r2SCAN+rVV10 gives the cubic antiperovskite Ca₃PN(110)/cubic Ge(110) interface an ideal work of separation (W_sep) of 1.48 J/m^2, a minimum distance across the interface d_min of 1.85 Å and a dipole-induced potential shift at the interface of -2.55 eV.

r2SCAN+rVV10 predicts that the cubic CoAl(110)/cubic ThN(111) interface, coincidence cell 3 has an ideal work of separation (W_sep) of 3.48 J/m^2, a minimum distance across the interface d_min of 2.67 Å and a contact potential difference Φ(CoAl) − Φ(ThN) of 1.26 eV.